a free-standing (100) film of 2 cation layers cut from monoclinic (P21/c) HfO2, bare | LDA on r²SCAN+rVV10 geometries (remark: not checked against measurements) | surface energy (mean of both faces): 1.90 J m-2 | E_rel (reference: bulk monoclinic P21/c): 1609.8 meV per cation | magnitude of the vacuum-level offset between the two faces: 0.00 eV